According to DFT (PBEsol), trigonal Al2GaN4Sc (P3m1, trigonal) (at 3 GPa) has a mean atomic volume of 11.4 Å^3/atom.
According to HSE06+D3(BJ), monoclinic HfI6V (C2/m, monoclinic) (+1.5% biaxial strain in the (0001) plane, other dimensions held) has a largest local spin magnetic moment μ_spin of 2.582 μB.